Simulation summary

| Compound | Space group | System | Functional | Remark | Result |
|---|---|---|---|---|---|
| amorphous In-Ga oxide (In:Ga = 3:1) | - | O atom (bonded to 2 In and 1 Ga; 4.00 Å from the defect) at an O vacancy (charge 0; the missing O was bonded to 3 In and 1 Ga; nearest metals Ga at 1.5 Å, In at 1.8 Å, In at 2.4 Å, In at 3.3 Å and Ga at 3.3 Å) | LAK on r2SCAN geometries | such values missed their lab check; a learned potential made the glass | C_Q(¹⁷O) 4.22 MHz |
| gas-phase ligand exchange between SiH2I2 and Al(CH3)3 to form SiHI2CH3 and AlH(CH3)2 | - | - | ωB97X-D3(BJ) | - | Si-C distance (new bond, first product) 1.85 Å; Si-C Mayer BO (bond formed, product 1) 1.16; Hirshfeld charge of Si in the first product 0.27 e; Al–H internuclear separation for the new bond in the second-listed product 1.59 Å; BO_Mayer(Al–H) of the new bond in product 2 0.94; net charge on Al in the second product from Hirshfeld population analysis 0.55 e |
| subsurface P interstitial in Ir(111) | - | 1.7 × 10¹⁴ P atoms/cm², most stable position in the 2.15–4.3 Å depth range | rev-vdW-DF2 | a host atom moved far off its site | z(P) − z(top atoms of clean surface) -2.67 Å; nearest P–Ir separation 2.19 Å; Bader charge on P 0.44 e |
| (110) surface of silicon with every outermost atom terminated by a single hydrogen atom | - | etch step (*Si)SiF3 + HF(g) + HF(g) → *SiH + HF(g) + SiF4(g) (HF breaking the last Si-Si back bond, with a second HF as the proton's relay; once the site has reacted with 2 HF), 1.25 nm² surface cell | RPBE//r2SCAN+rVV10 | not checked against measurements; may include the relief of strain in an etched pit | net energy change from isolated reactants to isolated products -3.29 eV; E(adsorbed products) − E(separated reactants) -3.13 eV; desorption energy E_des of both gas-phase products -0.16 eV |
| AlH(acac) adsorbed on Al/Rh-terminated RhAl(110) | - | acac: acetylacetonate | RPBE//rev-vdW-DF2 | the same calculation in rev-vdW-DF2 missed its lab check | E_f (vs. Al(s), CH4(g), H2O(g), H2(g)) 3.21 eV |
| Br⁺ fragment ion production via e⁻ + YBr2(NH2) → YBr(NH2) + Br⁺ + 2e⁻ in the gas phase | - | - | r2SCAN-D4//ωB97X-D3(BJ) | not checked against measurements | thermochemical onset at 0 K 16.62 eV |
| scission of SiN(CH3)2* into N(CH3)2* and Si* on the (100) face of the δ phase of Ni2Si terminated by Ni (axes b < a < c) | - | - | RPBE//rev-vdW-DF2 | not checked against measurements; the surface itself rearranges | reaction energy for separately adsorbed reactants and products 0.29 eV |
| Al3Lu | Pm-3m | Lu vacancy | r2SCAN + transition-state theory with r2SCAN vibrations | this method missed its lab check on diffusion in compounds; a lower path may exist | log10 D_d (D_d in cm²/s, diffusivity of the defect itself, T = 300 °C) -33.5 |
| 2H-AlN | - | point defect Mo_Al, ground-state configuration in each charge state | hybrid DFT (HSE06) | the spin is unsure; not checked against measurements | thermodynamic transition level ε(0/-1) relative to the valence band maximum at a hydrostatic volumetric strain of -1.5% 4.416 eV; thermodynamic transition level ε(0/-1) relative to the valence band maximum at a hydrostatic volumetric strain of +1.5% 4.265 eV; defect level E(0/-1) − E_v, (001) biaxial strain of -2% 4.532 eV; defect level E(0/-1) − E_v, (001) biaxial strain of +2% 4.015 eV; (0/-1) charge transition level above the VBM at -1% strain under uniaxial stress along [100], most favorable defect orientation 4.393 eV; (0/-1) charge transition level above the VBM at +1% strain under uniaxial stress along [100], most favorable defect orientation 4.289 eV |
| otherwise H-covered Si0.75Ge0.25(001)-2×1 | - | reaction SiHCl3(g) → SiHCl2* + Cl* (dissociative adsorption) at the two atoms of one dimer (bare Si and bare Si), 2.41 nm² cell | RPBE//r2SCAN+rVV10 | r2SCAN+rVV10 missed its lab check on barriers; one random arrangement of the alloy | transition-state energy relative to the adsorbed state 0.30 eV; TS energy vs. separated reactants 0.44 eV; backward reaction barrier 1.94 eV; maximum uphill energy along the reaction pathway, from any state to any later one 0.44 eV |
| Si substituting for Ti at the (131) twin boundary in C54 TiSi2 | - | one antisite atom per 0.73 nm², with a the shortest axis and c the longest | DFT (PBEsol) | not checked against measurements | ΔW_sep per antisite atom (Rice-Wang, negative for embrittlement), antisite atom at its as-cleaved position -0.39 eV |
| wurtzite CoO(0001) with 5.7 bridging OH per nm² (a model of cobalt's native oxide) | - | reaction C5H7O2* + H* → Hacac at a full inhibitor layer of acetylacetone (enol) (bound by Hacac + OH* → C5H7O2* + H2O; 2.8 per nm²), 1.40 nm² cell | r2SCAN+rVV10 | - | atoms-in-molecules (AIM) charge of the reacting H atom at the transition state 0.61 e |